At the TPSS level, monoclinic TiAl7 [P2/m] shows an average volume per atom of 16.1 Å³ per atom.